DFT results

r2SCAN+rVV10 gives a 6-atom Cu cluster on bare TaC(100) (unreacted with the surface) (remark: this method missed its lab check) an energy of the heaped or upright form less the flat-lying form of -0.28 eV.
RPBE predicts that Ag cluster with 4 atoms on Co(0001) (no chemical reaction with the support) (remark: the same calculation in r2SCAN+rVV10 missed its lab check) has an energy of the heaped or upright form less the flat-lying form of 0.44 eV.
RPBE gives Mo_2 on NH-terminated TiN(111), NH filling every site of the next N layer (no chemical reaction with the support) (remark: the same calculation in r2SCAN+rVV10 missed its lab check; rests on an intact structure that is metastable against reacting with the surface; an idealized termination) an energy of the heaped or upright form less the flat-lying form of 0.28 eV.
r2SCAN+rVV10 predicts that W cluster with 5 atoms on Rh(111) (no chemical reaction with the support) (remark: this method missed its lab check; rests on an intact structure that is metastable against reacting with the surface; the slab's magnetism may be an artefact) has an energy of the heaped or upright form less the flat-lying form of 0.88 eV.
r2SCAN+rVV10 gives a supported Rh_5 cluster on bare TiC(100) (no chemical reaction with the support) (remark: this method missed its lab check; a larger cell may hold a lower, longer shape; rests on an intact structure that is metastable against reacting with the surface) an energy of the heaped or upright form less the flat-lying form of 0.48 eV.
r2SCAN+rVV10 gives a cluster of 2 Co atoms on a WS2 monolayer (no chemical reaction with the support) (remark: this method missed its lab check; rests on an intact structure that is metastable against reacting with the surface) an energy of the heaped or upright form less the flat-lying form of 0.50 eV.
HSE06+D3(BJ)//r2SCAN+rVV10 predicts that the Mo_2 cluster on α-cristobalite SiO2(101) with 4.9 Si-CH3 groups per nm² (no chemical reaction with the support) (remark: the same calculation in r2SCAN+rVV10 missed its lab check; rests on an intact structure that is metastable against reacting with the surface; the flat form isn't level) has an energy of the heaped or upright form less the flat-lying form of -0.16 eV.
r2SCAN+rVV10 gives Re cluster with 6 atoms on W(110) (no chemical reaction with the support) (remark: this method missed its lab check) an energy of the heaped or upright form less the flat-lying form of 1.45 eV.
rev-vdW-DF2 predicts that the Au_5 cluster on the clean wurtzite ZnO(10-10) surface (no chemical reaction with the support) (remark: the same calculation in r2SCAN+rVV10 missed its lab check; a larger cell may hold a lower, longer shape) has an energy of the heaped or upright form less the flat-lying form of 0.03 eV.
PBEsol predicts that Ir cluster with 4 atoms on Ru(0001) (no chemical reaction with the support) (remark: the same calculation in r2SCAN+rVV10 missed its lab check; a larger cell may hold a lower, longer shape) has an energy of the heaped or upright form less the flat-lying form of 1.12 eV.
r2SCAN+rVV10 gives Co cluster with 5 atoms on Ir(111) (no chemical reaction with the support) (remark: this method missed its lab check) an energy of the heaped or upright form less the flat-lying form of 0.93 eV.
RPBE gives a 6-atom Ta cluster on bare θ-TaN(0001), ending in Ta (no chemical reaction with the support) (remark: the same calculation in r2SCAN+rVV10 missed its lab check; a larger cell may hold a lower, longer shape) an energy of the heaped or upright form less the flat-lying form of -0.39 eV.
r2SCAN+rVV10 predicts that 4-atom Cu cluster on the clean buckled-dimer Si(100)-p(2×2) surface (no chemical reaction with the support) (remark: this method missed its lab check; an atom lies within the surface) has an energy of the heaped or upright form less the flat-lying form of 0.53 eV.
r2SCAN+rVV10 gives a 2-atom Ta cluster on a free monolayer of MoS2, with one top S in 16 missing (unreacted with the surface) (remark: this method missed its lab check; only one of the forms has an atom in the vacancy; rests on an intact structure that is metastable against reacting with the surface; the flat form isn't level) an energy of the heaped or upright form less the flat-lying form of 4.35 eV.
PBEsol gives a cluster of 6 Ir atoms on a MoSe2 monolayer (no chemical reaction with the support) (remark: the same calculation in r2SCAN+rVV10 missed its lab check) an energy of the heaped or upright form less the flat-lying form of -1.47 eV.
PBEsol gives a 5-atom Mo cluster on graphene (unreacted with the surface) (remark: the same calculation in r2SCAN+rVV10 missed its lab check; the program warned about an electronic state) an energy of the heaped or upright form less the flat-lying form of -1.80 eV.
PBEsol predicts that a cluster of 3 Mg atoms on a WSe2 monolayer (no chemical reaction with the support) (remark: the same calculation in r2SCAN+rVV10 missed its lab check; the program warned about an electronic state; the heaped form may be barely stable, or a saddle) has an energy of the heaped or upright form less the flat-lying form of 1.03 eV.
PBEsol predicts that a 6-atom Mo cluster on Pt(111) (unreacted with the surface) (remark: the same calculation in r2SCAN+rVV10 missed its lab check; rests on an intact structure that is metastable against reacting with the surface) has an energy of the heaped or upright form less the flat-lying form of 0.53 eV.
RPBE gives Ru_2 cluster on uncovered β-Mo2N(001) (no chemical reaction with the support) (remark: the same calculation in r2SCAN+rVV10 missed its lab check; rests on an intact structure that is metastable against reacting with the surface) an energy of the heaped or upright form less the flat-lying form of 1.65 eV.
r2SCAN+rVV10 predicts that a supported Ni_6 cluster on bare AlN(10-10) (no chemical reaction with the support) (remark: this method missed its lab check; the program warned about an electronic state) has an energy of the heaped or upright form less the flat-lying form of 0.09 eV.
r2SCAN+rVV10 gives a 4-atom Cu cluster on bare RuO2(110) (unreacted with the surface) (remark: this method missed its lab check; the slab's magnetism may be an artefact) an energy of the heaped or upright form less the flat-lying form of 0.83 eV.
HSE06+D3(BJ)//r2SCAN+rVV10 predicts that the Mo_n cluster (n = 4) adsorbed on a 1T-phase SnS2 monolayer (no chemical reaction with the support) (remark: the same calculation in r2SCAN+rVV10 missed its lab check; rests on an intact structure that is metastable against reacting with the surface; the program warned about an electronic state; the flat form isn't level) has an energy of the heaped or upright form less the flat-lying form of -0.94 eV.
rev-vdW-DF2 gives a supported Ag_3 cluster on bare MgO(100) (no chemical reaction with the support) (remark: the same calculation in r2SCAN+rVV10 missed its lab check; the flat form isn't level) an energy of the heaped or upright form less the flat-lying form of -0.11 eV.
PBEsol gives a 5-atom Pt cluster on Cu(111) (unreacted with the surface) (remark: the same calculation in r2SCAN+rVV10 missed its lab check; a larger cell may hold a lower, longer shape) an energy of the heaped or upright form less the flat-lying form of 1.02 eV.
RPBE gives a cluster of 6 copper atoms on adsorbate-free CoSi2(111) whose surface is a Si-Co-Si trilayer (no chemical reaction with the support) (remark: the same calculation in r2SCAN+rVV10 missed its lab check) an energy of the heaped or upright form less the flat-lying form of 0.63 eV.
r2SCAN+rVV10 predicts that Ta_3 on α-Al2O3(0001) with 15.3 μ-OH per nm² (hydroxylated surface) (no chemical reaction with the support) (remark: this method missed its lab check; rests on an intact structure that is metastable against reacting with the surface) has an energy of the heaped or upright form less the flat-lying form of -0.20 eV.
r2SCAN+rVV10 gives the W_n cluster (n = 6) adsorbed on a 1T-phase HfS2 monolayer (no chemical reaction with the support) (remark: this method missed its lab check; rests on an intact structure that is metastable against reacting with the surface; the flat form isn't level) an energy of the heaped or upright form less the flat-lying form of -2.91 eV.
r2SCAN+rVV10 predicts that a 5-atom Ni cluster on the bare m-HfO2(-111) surface (no chemical reaction with the support) (remark: this method missed its lab check; the program warned about an electronic state) has an energy of the heaped or upright form less the flat-lying form of -0.34 eV.
rev-vdW-DF2 gives an adsorbed Cu4 cluster on fully H-capped 4H-SiC(0001) (one Si–H bond per top-layer Si) (no chemical reaction with the support) (remark: the same calculation in r2SCAN+rVV10 missed its lab check; rests on an intact structure that is metastable against reacting with the surface; the heaped form may be barely stable, or a saddle) an energy of the heaped or upright form less the flat-lying form of -0.32 eV.
rev-vdW-DF2 gives a 2-atom Mo cluster on bare α-MoO3(010) (unreacted with the surface) (remark: the same calculation in r2SCAN+rVV10 missed its lab check; an atom lies within the surface) an energy of the heaped or upright form less the flat-lying form of 0.58 eV.
r2SCAN+rVV10 gives Co_5 on 2D hexagonal BN (monolayer) (no chemical reaction with the support) (remark: this method missed its lab check; the flat form may be barely stable, or a saddle; the flat form isn't level) an energy of the heaped or upright form less the flat-lying form of -0.82 eV.
PBEsol predicts that a 3-atom Cu cluster on bare bixbyite In2O3(111) (no chemical reaction with the support) (remark: the same calculation in r2SCAN+rVV10 missed its lab check) has an energy of the heaped or upright form less the flat-lying form of 0.23 eV.